First-principles data

At the GGA-PBEsol level, Zr2CN (R-3m) (remark: doubtful: the k-mesh, or the interpolation on it, may be too coarse) shows a density of states within about 0.2 eV of the Fermi level of 0.249 states/eV per atom.
According to r2SCAN meta-GGA, Pd3Au3Sn2 (Pmm2) (-2.4% biaxial strain in the (001) plane) has a density of states within about 0.2 eV of the Fermi level of 0.392 states/eV per atom, an energy relative to the unstrained cell of 5.464 meV/atom and a mean in-plane stress, positive in tension of -1.815 GPa.
At the GGA-PBEsol level, rock-salt LaSb (Fm-3m) (+2% equibiaxial strain in (001), other strain components zero) (remark: doubtful) shows a density of states within about 0.2 eV of the Fermi level of 0.143 states/eV per atom.
At the rev-vdW-DF2 level, TaSTe (P-6m2) (keeping the ReSTe lattice) shows a density of states within about 0.2 eV of the Fermi level of 0.943 states/eV per atom.
According to SCAN, PtNi<sub>3</sub>Cu<sub>2</sub>Al<sub>4</sub> (P3m1) (under biaxial strain of +0.5% in the (10-10) plane) has a density of states within about 0.2 eV of the Fermi level of 0.499 states/eV per atom.
At the DFT-LDA level, Hf<sub>2</sub>Zr<sub>2</sub>C<sub>3</sub>N (R-3m) shows a density of states within about 0.2 eV of the Fermi level of 0.170 states/eV per atom.
According to SCAN, Ti<sub>4</sub>CdAlC<sub>2</sub> (P-6m2) has a density of states within about 0.2 eV of the Fermi level of 0.453 states/eV per atom.
At the GGA-PBE level, CuAu2Sb2 (I4/mmm) shows a density of states within about 0.2 eV of the Fermi level of 0.506 states/eV per atom.
At the GGA-PBEsol level, Ru<sub>2</sub>GeSi (Pmn2<sub>1</sub>) shows a density of states within about 0.2 eV of the Fermi level of 0.703 states/eV per atom.
At the DFT-LDA level, TiGeSi (Fdd2) shows a density of states within about 0.2 eV of the Fermi level of 0.377 states/eV per atom.
At the GGA-PBE level, Ta<sub>2</sub>AsP (Imm2) (uniaxial strain ε = +0.5% along [010]) shows a density of states within about 0.2 eV of the Fermi level of 0.141 states/eV per atom, an energy relative to the unstrained cell of 0.237 meV/atom and a uniaxial stress, positive in tension of 1.004 GPa.
According to GGA-PBE, CoBC (P-6m2) has a density of states within about 0.2 eV of the Fermi level of 1.016 states/eV per atom, a spin polarisation near the Fermi level of -86.93 % and a largest spin moment on one atom of 1.584 μB.
According to GGA-PBE, CaIn<sub>2</sub> (P6<sub>3</sub>/mmc) (under biaxial strain of +1% in the (10-10) plane) has a density of states within about 0.2 eV of the Fermi level of 0.168 states/eV per atom.
According to GGA-PBEsol, MoVSi (F-43m) has a density of states within about 0.2 eV of the Fermi level of 1.150 states/eV per atom, a mean Fermi velocity of 3.198 10⁵ m/s, an elastic constant C11 of 153.9 GPa, an elastic constant C12 of 168.7 GPa and an elastic constant C44 of 30.35 GPa.
At the GGA-PBEsol level, CuInO2 (P4mm) shows a density of states within about 0.2 eV of the Fermi level of 0.368 states/eV per atom and a mean Fermi velocity of 4.912 10⁵ m/s.
According to GGA-PBE, MoWS<sub>6</sub> (P4mm) has a density of states within about 0.2 eV of the Fermi level of 0.251 states/eV per atom.
At the GGA-PBEsol level, Hf<sub>2</sub>Au (I4/mmm) (under biaxial strain of -1.5% in the (001) plane) shows a density of states within about 0.2 eV of the Fermi level of 0.376 states/eV per atom, a mean Fermi velocity of 5.066 10⁵ m/s, an energy relative to the unstrained cell of 4.140 meV/atom and a mean in-plane stress, positive in tension of -2.328 GPa.
At the GGA-PBEsol level, C49 ZrSi<sub>2</sub> (under biaxial strain of -0.5% in the (001) plane) shows a density of states within about 0.2 eV of the Fermi level of 0.214 states/eV per atom, an energy relative to the unstrained cell of 0.647 meV/atom and a mean in-plane stress, positive in tension of -1.305 GPa.
According to GGA-PBE, rock-salt HfN (Fm-3m) has a density of states within about 0.2 eV of the Fermi level of 0.299 states/eV per atom and a mean Fermi velocity of 11.04 10⁵ m/s.
According to GGA-PBEsol, hexagonal close-packed Tc (uniaxial strain ε = +1.2% along [1-100]) has a density of states within about 0.2 eV of the Fermi level of 0.989 states/eV per atom, a mean Fermi velocity of 5.062 10⁵ m/s, an energy relative to the unstrained cell of 2.066 meV/atom and a uniaxial stress, positive in tension of 4.350 GPa.
According to GGA-PBE, gamma TiAl (+2.4% equibiaxial strain in (100), other strain components zero) has a density of states within about 0.2 eV of the Fermi level of 0.938 states/eV per atom, a mean Fermi velocity of 3.607 10⁵ m/s, an energy relative to the unstrained cell of 13.43 meV/atom and a mean in-plane stress, positive in tension of 5.812 GPa.
According to GGA-PBEsol, Th<sub>3</sub>Ge<sub>2</sub> (P4/mbm) (under biaxial strain of -0.75% in the (001) plane) has a density of states within about 0.2 eV of the Fermi level of 0.852 states/eV per atom, an energy relative to the unstrained cell of 1.337 meV/atom and a mean in-plane stress, positive in tension of -1.127 GPa.
According to MS2, InGaAsBi (Pmm2) (keeping the InGaAsSb lattice) (remark: doubtful) has a density of states within about 0.2 eV of the Fermi level of 0.050 states/eV per atom.
According to GGA-PBEsol, CrW<sub>3</sub>C<sub>2</sub>N<sub>2</sub> (Fmm2) (under biaxial strain of +2.4% in the (001) plane) has a density of states within about 0.2 eV of the Fermi level of 0.408 states/eV per atom and a mean in-plane stress, positive in tension of 20.15 GPa.